* Tl2CdGeTe4 in #121: HSEsol magnetization M 0.0 μ_B/atom
* Ba2Eu2ON2 in #139: r2SCAN+rVV10 (remark: the magnetic order is undecided) magnetization M 1.9 μ_B/atom